Crystal; Space group; System; Method; Calculated band gap [eV]
Zr₂Sn₃Se₁₀; No. 12; under biaxial strain of +2% in the (100) plane; LDA; 0.00